Computed values

Task: estimate the r2SCAN+rVV10 result for cubic Ce3LiSe4 (space group Pm-3m, No. 221).
Answer: calculated density 5.83 g/cc, energy relative to competing phases 2 meV atom⁻¹, E_coh 5.21 eV/atom and DOS(EF) 0.42 per eV per atom

Task: estimate the r²SCAN result for cubic AlLiSi (space group F-43m, No. 216).
Answer: calculated density 1.99 g/cc, energy relative to competing phases -102 meV atom⁻¹ and E_coh 3.53 eV/atom

Q: What does r2SCAN+rVV10 give for monoclinic Ga4K2O7 (space group C2/c, No. 15)?
A: The calculated density is 3.98 g/cc, the energy relative to competing phases is 98 meV atom⁻¹ and the E_coh is 4.61 eV/atom.

Q: What does r2SCANh give for triclinic Bi8Y7PbSr16O48 (space group P-1, No. 2)?
A: The calculated density is 6.57 g/cc and the energy relative to competing phases is 8 meV atom⁻¹.